| Formula | Space group | System | Theory | Remark | Result |
|---|---|---|---|---|---|
| bare Cu2O(111) | - | ordered monolayer of the carboxylic acid C7HF5O2 (R-COOH → RCOO* + H*, R = pentafluorophenyl, H* on a surface anion), 3.23 molecules per nm², 2 per cell | BEEF-vdW on rev-vdW-DF2 geometries | not checked against measurements; a non-stoichiometric surface may be more stable; includes a rearrangement of the surface | monolayer formation energy per molecule from the uncoated substrate and the vapor (negative values favorable) -1.85 eV |
| dissociation of adsorbed HfH(NH2)F into adsorbed Hf(NH2)F and H on the Hf/N-terminated HfN(100) surface | - | - | harmonic transition-state theory on optB88-vdW//rev-vdW-DF2 | the same calculation in rev-vdW-DF2 missed its lab check on barriers | log10 k_f(200 °C) in s⁻¹ 6.7; log10 k_f(300 °C) in s⁻¹ 7.9; log10 k_f(400 °C) in s⁻¹ 8.7; log10 of the reverse reaction rate per site in s⁻¹ at unit coverages and 300 °C 9.5 |
| Si-O scission by OH⁻(aq) in SiF3-OHf(OH)3 (Hf silicate cluster) | - | plus 3 explicit H2O, etchant conc. 1 M, proceeding associatively on a path other than the lowest found | ωB97M-V/C-PCM//B3LYP-D4 | this method missed its lab check; the metal has fewer neighbors than in many solids, so may react far more easily than its film; the metal may hold too few waters; forms with a further bridge, which can be much lower, were left out | overall free-energy barrier ΔG‡ (25 °C, largest climb from the reactants or any earlier minimum) 62.3 kJ mol⁻¹ |
| H2O* + F* → HF* + OH* on Al/Cu-terminated θ-CuAl2(101) | - | - | harmonic transition-state theory on r2SCAN+rVV10//rev-vdW-DF2 | the same calculation in rev-vdW-DF2 missed its lab check on barriers; a lower minimum lies just before the saddle | log10 k_fwd (s⁻¹ per site, unit coverages) at 200 °C 5.9; log10 k_fwd (s⁻¹ per site, unit coverages) at 300 °C 7.3; log10 k_fwd (s⁻¹ per site, unit coverages) at 400 °C 8.3 |
| silicon (Si) | - | Zn_Si-Co_i associate, charge -1, spin 1, about C3v symmetry, nucleus: Si with 3 Si at 2.34 Å, 1 Zn at 2.43 Å and 1 Co at 2.65 Å, 2.65 Å from the atom with the most spin, mean of 3 alike | DD-PBE0 on HSE06 geometries | - | spin density integrated over the atom's Voronoi cell 0.036 electrons |
| lone Al adatom on an Bi-doped Al(111) surface (1/4 of top-layer sites substituted) | - | - | PBEsol | not checked against measurements; the adatom is metastable, as it's lower once it enters or rearranges the surface; it may sink or react before it hops; the added element's arrangement is assumed | activation energy for adatom exchange with a surface atom 0.396 eV |
| SiH3(NMe2) adsorbed on Pt(111), with a quarter layer of O in fcc hollows (2×2) | - | not dissociated, surface concentration 0.94E14 cm-2 | r2SCAN+rVV10 | at best metastable, as a reacted form is lower in r2SCAN+rVV10 | shortest bond from adsorbate N to surface Pt 2.26 Å; maximum adsorption-induced Si–N bond length change 0.102 Å; maximum adsorption-induced C–N bond length change 0.042 Å; maximum adsorption-induced Si–H bond length change -0.012 Å |
| protonolysis reaction TiCl4(g) + CH3CH2OH(g) → Ti(CH3CH2O)Cl3(g) + HCl(g) | - | - | ωB97M-V//ωB97X-D3(BJ) | - | Eckart-barrier tunneling enhancement factor at the highest saddle point at 100 °C 1.6; Eckart-barrier tunneling enhancement factor at the highest saddle point at 200 °C 1.4; Eckart-barrier tunneling enhancement factor at the highest saddle point at 300 °C 1.2; Eckart-barrier tunneling enhancement factor at the highest saddle point at 400 °C 1.2 |
| ZrO2 (amorphous) | - | reaction Zr-O + CH3OH → Zr-OCH3 + H-O of one molecule with one Zr-O bond, for one 2.02 Å Zr–O bond chosen for its low-energy transition state, attacked Zr coordinated by 6 O, leaving O by 3 Zr, Zr–O–Zr angles 130° and 132° to that bond | PBE0-D3(BJ) on r2SCAN+rVV10 geometries | a learned potential made the glass | computed gamma-point energy gap of the simulation cell before exposure to the molecule 6.01 eV; computed supercell band gap at Γ with the unreacted molecule nearby 5.99 eV |
| amorphous 5:1:6 indium-gallium-zinc oxide | - | metal with a share of the trapped electrons at an O vacancy (charge 0) | HSE06 on r2SCAN geometries | such values missed their lab check, which had only other elements; a learned potential made the glass; some sites may ionize in a larger cell; some sites include a lasting rearrangement of the glass | 26-site mean of the magnitude of C_Q = eQV_zz/h for In-115 where the atom in question is In 259 MHz; ¹¹⁵In C_Q magnitude (min. of 26 In sites) 86 MHz; largest absolute ¹¹⁵In quadrupole coupling constant C_Q among 26 sites where the atom is In 403 MHz; site-to-site variation in the absolute ¹¹⁵In quadrupole coupling constant C_Q (1σ, 26 indium sites) 81 MHz; mean magnitude of the ¹¹⁵In quadrupolar coupling constant C_Q over the 14 sites coordinated by 3 O 280 MHz; mean magnitude of the ¹¹⁵In quadrupolar coupling constant C_Q over the 9 sites coordinated by 4 O 238 MHz |
| Se_S/V_S complex (vacancy on the opposite side of the layer) in free-standing monolayer 2H-MoS2 | - | - | HSE06 | such sites, shapes and spins missed their lab check | N_↑ − N_↓ (q = -1) 1 μB; nearest-neighbor Se–Mo distance in charge state -1 2.49 Å; Bader net charge on selenium in charge state -1 -0.53 e |
| tantalum nitride (TaN) | P-62m | H interstitial migration, slowest axis, which lies in the (001) plane, without tunneling correction | PBEsol + harmonic transition-state theory on rescaled r2SCAN geometries and vibrations | not checked against measurements | log10 diffusivity (m²/s, T = 100 °C) -46.5; log10 diffusivity (m²/s, T = 400 °C) -28.2; log10 diffusivity (m²/s, T = 800 °C) -19.6; log10 D_0 (D_0 in m²/s, T = 400 °C) -5.3 |
| amorphous 1:3:2 indium-gallium-zinc oxide | - | O atom (bonded to 1 Ga and 2 Zn; 1.68 Å from the defect) at an O vacancy holding two H (charge +2; as one H on metal and a hydroxyl; the missing O was bonded to 2 Ga and 2 Zn; nearest metals Zn at 1.5 Å, Ga at 1.9 Å, Zn at 2.2 Å, Ga at 2.3 Å and Ga at 3.3 Å) | LAK on r2SCAN geometries | such values missed their lab check; a learned potential made the glass; the sign means little, as η is near 1 | ¹⁷O quadrupolar coupling constant C_Q 3.49 MHz |
| isolated W adatom on Ta(110) whose top layer contains Ga at a fraction of 1/4 | - | - | r2SCAN+rVV10 | the added element's arrangement is assumed | ΔE for adatom–surface atom exchange -1.518 eV |
| In-Zn-O in the amorphous phase (In:Zn at. ratio 1:2) | - | Zn atom (bonded to 4 O; 3.86 Å from the defect) at an O vacancy (charge 0; the missing O was bonded to 3 Zn; nearest metals Zn at 1.5 Å, Zn at 1.7 Å, Zn at 1.7 Å, Zn at 2.9 Å and Zn at 3.2 Å) | r2SCAN | not checked against measurements; a learned potential made the glass; with the core hole its sign may differ | initial-state contribution to the Zn 1s binding energy shift from the average over Zn atoms in the defect-free film 0.01 eV; Zn 1s binding energy shift in the initial-state approximation, relative to the same atom without the defect -0.02 eV |
| bare monoclinic HfO2(-111) | - | surface O atom (bonded to 2 Hf, and to Ti of the adsorbate; level with the adsorbate-free surface's top heavy atom) beside reacted TiI4 (split into I3Ti (on Hf and O) and I (on Hf)), coverage 0.76 per nm² | HSE06 ΔSCF on r2SCAN+rVV10 geometries | its lab check passed, but had no case like this; other products may be lower | O 1s BE (vs. E_vac of the adsorbate-free surface, one-point calibration to experiment) 535.75 eV; oxygen 1s core-electron binding energy shift (ΔCEBE) from the same level in the substrate 0.26 eV |